Simulation summary

- Ca3H2S2 in R-3m: DFT-r2SCAN heat of formation -1.7 eV/atom
- B12Ni3S8 in R-3m: DFT-r2SCAN heat of formation -0.3 eV/atom